Au$_3$Ho [Pmmn] | LAK | energy of formation -0.72 eV/atom
diaspore (aluminium oxide hydroxide) | revTPSS | calculated band gap 5.66 eV